Calculated properties

ordered CdSn0.5Ge0.5As2 (I-42m), (1 0 0) facet, 14.7 Å slab by DFT (r2SCAN) → ionization energy 5.01 eV